First-principles data

rev-vdW-DF2//r²SCAN+rVV10 predicts that the reaction SiHMe3 → SiMe3* + H* (dissociative adsorption) on bare Mo(110) (1.12 nm² cell) (remark: not checked against measurements) has a ΔE_rxn from the separated reactants to the product of -1.86 eV. optB88-vdW//rev-vdW-DF2 predicts that the ligand dissociation step on Ru(0001) (BHOC(CF3)(CHC(CF3)(O))* → hfac* + BH*) (hfac: hexafluoroacetylacetonate) (remark: not checked against measurements) has a reaction energy for separately adsorbed reactants and products of 0.52 eV.